Simulation summary

- SiO2 on Si(001) under 1.5% biaxial compression, added O atom (bonded to 2 Si at 1.61 to 1.62 Å with an angle of 157°; 4.1 Å into the amorphous SiO2 from the interface) at interstitial O (charge -1; spin moment 1 μB; 4.1 Å into the amorphous SiO2 from the interface) in a stack: PBEsol ΔSCF on HSE06 geometries (remark: atoms' shifts narrowly missed their lab check; one small model of the interface; includes a wider rearrangement of the stack; atoms move off their sites; a lower structure may be missing; not converged with the cell's size) initial-state (IS) core-level shift ΔE_IS of O 1s, with the mean binding energy inside the defect-free amorphous SiO2 taken as zero -0.28 eV
- clean m-HfO2(-111), O atom (in C11H10Co2O5; bonded to C, and to Hf of the surface; one of 2 alike) of the adsorbed product of the step CCTBA → CO* + C11H10Co2O5* (CCTBA dissociates at its Co-C bond), θ = 0.76 nm⁻²: r2SCAN ΔSCF on r2SCAN+rVV10 geometries (remark: not checked against measurements; the product may have lower forms) initial-state part of the O 1s shift (relative to O bonded to C in gaseous CCTBA) 0.66 eV